DFT results

Q: What does r2SCAN+D4 give for a 2D sheet of In₃TeSeS (remark: doubtful: it includes the strain energy of another functional's geometry)?
A: The ΔE_mix vs. isostructural 2D In₃Se₂S and 2D In₃Te₂S is -2.298 meV atom⁻¹.